Calculations on cubic Ag4BiIn (F-43m) with r²SCAN yield a Bi 6s orbital occupancy per atom of 1.9, a centre of gravity of the occupied Bi 6s states with respect to the Fermi energy of -10.79 eV, a Bi 6p orbital occupancy per atom of 3.3 and a centre of gravity of the occupied Bi 6p states with respect to the Fermi energy of -3.12 eV. With r2SCAN+U, we obtain for Sr3MnSb2O9 (P-3m1) a Sr 4d PDOS at E_F (states/eV/Sr atom) of 0.00, a Mn 3d PDOS at E_F (states/eV/Mn atom) of 0.12, a Sb 5s PDOS at E_F (states/eV/Sb atom) of 0.005, a Sb 5p PDOS at E_F (states/eV/Sb atom) of 0.003 and an O 2p PDOS at E_F (states/eV/O atom) of 0.009. Calculations on monoclinic B8Ge2H2K4O19 (C2/c) with HSE06 yield a calculated lowest direct bandgap of 6.24 eV and a calculated band gap with SOC of 6.24 eV. With r2SCAN+rVV10, we obtain for tetragonal Fe2HgS2 (I4/mmm) an energy above the ground-state hull of 55 meV per atom, an atomization energy per atom of 3.72 eV atom⁻¹, a D_calc of 5.81 g cm⁻³ and a formation enthalpy with spin-orbit coupling of -0.353 eV atom⁻¹. With r²SCAN, we obtain for CaAlCmO4 (I4mm) a d_NN(Al–O) of 1.84 Å, a d_NN(Ca–O) of 2.29 Å and a d_NN(Cm–O) of 2.31 Å. With r²SCAN, we obtain for Ca2MgGeN (P4/mmm) (remark: metallic, and in good metals electrons carry most of the heat) a B/G ratio of 1.29, a P-wave velocity V_P of 6.49 km/s, a speed of sound (transverse waves) of 4.01 km/s, a Debye-averaged speed of sound of 4.42 km/s, a Debye characteristic temperature of 487 K and an amorphous limit of the lattice thermal conductivity of 1.1 W/mK. Calculations on C9H4ClErN2O8 (P-1) with r2SCAN+rVV10 yield a N 2p orbital occupancy per atom of 3.7, an occupied N 2p band centre relative to the VBM of -4.49 eV, a H 1s orbital occupancy per atom of 0.6, an occupied H 1s band centre relative to the VBM of -6.52 eV, a Cl 3p orbital occupancy per atom of 1.4 and an occupied Cl 3p band centre relative to the VBM of -9.46 eV. Calculations on orthorhombic thallium chromate (Tl2CrO4) (Pnma) with r²SCAN yield an elastic constant C11 of 45.0 GPa, an elastic constant C12 of 18.0 GPa, an elastic constant C13 of 15.1 GPa, an elastic constant C22 of 45.7 GPa, an elastic constant C23 of 25.6 GPa and an elastic constant C33 of 32.6 GPa. Calculations on Sr3SeO6 (R-3) with r²SCAN yield an enthalpy of formation of -2.3 eV atom⁻¹. With r2SCAN+rVV10, we obtain for orthorhombic Cl3IK4 (Cmmm) an average Bader charge of K of 0.84 e, an average Bader charge of I of -0.79 e and an average Bader charge of Cl of -0.86 e. With r²SCAN, we obtain for monoclinic AgAu3Pt (C2/c) a plasma frequency of 6.32 eV, a Fermi velocity v_F (rms) of 9.61 ×10⁵ m/s, a product of resistivity and mean free path of 12.2 ×10⁻¹⁶ Ω m², a minimum plasma frequency of 5.66 eV, a largest intraband plasma frequency of 6.87 eV and a ρλ along the most favorable axis of 10.3 ×10⁻¹⁶ Ω m². Calculations on antiperovskite Fe3NPt with r²SCAN yield an average Bader charge of Fe of 0.88 e, an average Bader charge of Pt of -1.13 e and an average Bader charge of N of -1.52 e.